Calculated properties

Crystal & Case & Theory & Remark & Result \\
\hline
aqueous Si–Si bond cleavage in Si(SiH$_{3}$)$_{2}$(OH)-SiH$_{3}$ (a cluster model of silicon) by H2O with the assistance of NH$_{3}$ & 3 extra explicit H2O, [etchant] = 1 M, direct route, no adduct & ωB97M-V/SMD//B3LYP-D4 & this method missed its lab check; the change with temperature is unreliable & overall free-energy barrier ΔG‡ (80 °C, largest climb from the reactants or any earlier minimum) 77.0 kJ/mol; log10 k (Eyring, per bond, k in s⁻¹, 80 °C, 1 M etchant) 1.5 \\
the aqueous cleavage of the Si-Si bond of SiH3-SiH3 (a cluster model of silicon) by HF & 6 further explicit waters, etchant at 1 mol/L, associative path & ωB97M-V/SMD//B3LYP-D4 & this method missed its lab check; the change with temperature is unreliable & overall free-energy barrier ΔG‡ (80 °C, largest climb from the reactants or any earlier minimum) 101.7 kJ/mol; log10 k (Eyring, per bond, k in s⁻¹, 80 °C, 1 M etchant) -2.2 \\
scission of the Si-N bond of Si(NH$_{2}$)$_{3}$-NH$_{2}$ (a Si3N4 model cluster) by HF$_{2}$⁻ in aqueous solution & 4 additional explicit water molecules, 1 M etchant, associative mechanism & ωB97M-V/SMD//B3LYP-D4 & this method missed its lab check; the change with temperature is unreliable; ωB97M-V's Si-N barriers are far below those from measured etch rates & overall free-energy barrier ΔG‡ (80 °C, largest climb from the reactants or any earlier minimum) 42.2 kJ/mol; log10 k (Eyring, per bond, k in s⁻¹, 80 °C, 1 M etchant) 6.6 \\
neutral aqueous hydrolysis of MoO$_{2}$(OH)–OMoO$_{2}$OH (a cluster mimicking MoO$_{3}$) at the Mo–O bond & no additional explicit waters, 1 M etchant, hydrolysis path & ωB97M-V/SMD//B3LYP-D4 & this method missed its lab check; the change with temperature is unreliable; the metal has fewer neighbors than in many solids, so may react far more easily than its film; the metal may hold too few waters; ωB97M-V's barriers on metals are below measured ones; forms with a further bridge, which can be much lower, were left out & overall free-energy barrier ΔG‡ (80 °C, largest climb from the reactants or any earlier minimum) 38.0 kJ/mol; log10(k$_{Eyring}$/s⁻¹) per bond at 80 °C in pure water 7.2; overall free-energy barrier ΔG‡ (160 °C, largest climb from the reactants or any earlier minimum) 46.0 kJ/mol; log10(k$_{Eyring}$/s⁻¹) per bond at 160 °C in pure water 7.4 \\
aqueous cleavage of the B-O bond of B(OH)F-OSi(OH)$_{3}$ (a cluster model of borosilicate glass) by two HF & explicit solvation by 3 extra waters, 1 molar etchant in preassociated form, associative channel & ωB97M-V/SMD//B3LYP-D4 & this method missed its lab check; the change with temperature is unreliable; rough, as its top isn't a saddle; a lower path may exist & overall free-energy barrier ΔG‡ (80 °C, largest climb from the reactants or any earlier minimum) 49.8 kJ/mol; log10 of the Eyring rate constant per bond (s⁻¹) at 80 °C and 1 M preassociated etchant 5.5 \\
the aqueous cleavage of the Si-O bond of Si(CH3)(OH)2-OSi(OH)3 (a cluster model of a low-k organosilicate) by HF with H3PO4 & 3 further explicit waters, etchant at 1 mol/L, its parts already together, associative path & ωB97M-V/SMD//B3LYP-D4 & this method missed its lab check; the change with temperature is unreliable & overall free-energy barrier ΔG‡ (80 °C, largest climb from the reactants or any earlier minimum) 80.2 kJ/mol; log10 of the Eyring rate constant per bond (s⁻¹) at 80 °C and 1 M preassociated etchant 1.0; overall free-energy barrier ΔG‡ (160 °C, largest climb from the reactants or any earlier minimum) 100.7 kJ/mol; log10 of the Eyring rate constant per bond (s⁻¹) at 160 °C and 1 M preassociated etchant 0.8 \\
the aqueous cleavage of the Si-H bond of Si(OSiH3)2(SiH3)-H (a cluster model of silicon's native oxide) by water (helped by H3PO4) & 3 further explicit waters, etchant at 1 mol/L, associative path & ωB97M-V/SMD//B3LYP-D4 & this method missed its lab check; the change with temperature is unreliable & overall free-energy barrier ΔG‡ (80 °C, largest climb from the reactants or any earlier minimum) 116.0 kJ/mol; log10 k (Eyring, per bond, k in s⁻¹, 80 °C, 1 M etchant) -4.3; overall free-energy barrier ΔG‡ (160 °C, largest climb from the reactants or any earlier minimum) 134.7 kJ/mol; log10 k (Eyring, per bond, k in s⁻¹, 160 °C, 1 M etchant) -3.3 \\
the aqueous cleavage of the Si-Cl bond of Si(SiH3)3-Cl (a cluster model of silicon after a halogen's etch) by HF2⁻ & 2 further explicit waters, etchant at 1 mol/L, associative path & ωB97M-V/SMD//B3LYP-D4 & this method missed its lab check; the change with temperature is unreliable; rough, as its top isn't a saddle & overall free-energy barrier ΔG‡ (80 °C, largest climb from the reactants or any earlier minimum) 23.8 kJ/mol; log10 k (Eyring, per bond, k in s⁻¹, 80 °C, 1 M etchant) 9.3 \\
Ga-N bond breaking by OH⁻(aq) in GaN modeled as a Ga(OH)F(H$_{2}$O)-NHGa(OH)$_{2}$(H$_{2}$O) cluster & explicit solvation by 3 extra waters, 1 molar etchant, hydrolytic mechanism & ωB97M-V/SMD//B3LYP-D4 & this method missed its lab check; the change with temperature is unreliable; the metal has fewer neighbors than in many solids, so may react far more easily than its film; the metal may hold too few waters; ωB97M-V's barriers on metals are below measured ones; forms with a further bridge, which can be much lower, were left out & overall free-energy barrier ΔG‡ (80 °C, largest climb from the reactants or any earlier minimum) 54.8 kJ/mol; log10 k (Eyring, per bond, k in s⁻¹, 80 °C, 1 M etchant) 4.8 \\
aqueous oxidation of the Si-H bond of SiH$_{2}$(NH$_{2}$)-H (a cluster model of hydrogen-rich nitride or polysilazane) by HO$_{2}$⁻ & with 3 extra water molecules treated explicitly, 1 mol L⁻¹ etchant, oxidation via a multistep mechanism & ωB97M-V/SMD//B3LYP-D4 & this method missed its lab check; the change with temperature is unreliable; probably overstates the barrier, as another protonated group would leave first; probably too high, as this functional overestimates saddles with a long O-O bond & overall free-energy barrier ΔG‡ (80 °C, largest climb from the reactants or any earlier minimum) 76.1 kJ/mol; log10 k (Eyring, per bond, k in s⁻¹, 80 °C, 1 M etchant) 1.6 \\
Ge(SiH$_{3}$)$_{3}$-H + CH3CO3H + HF in water, oxidation at the Ge-H bond (cluster model of SiGe) & 3 extra waters included explicitly, relative to the preassociated etchant at 1 M, single-step oxidation path & ωB97M-V/SMD//B3LYP-D4 & this method missed its lab check; the change with temperature is unreliable; B3LYP-D4 and ωB97M-V disagree, so the saddle may be misplaced; probably too high, as this functional overestimates saddles with a long O-O bond; ωB97M-V's barriers for Ge and SiGe are far above those from measured etch rates & overall free-energy barrier ΔG‡ (80 °C, largest climb from the reactants or any earlier minimum) 137.0 kJ/mol; log10 of the Eyring rate constant per bond (s⁻¹) at 80 °C and 1 M preassociated etchant -7.4 \\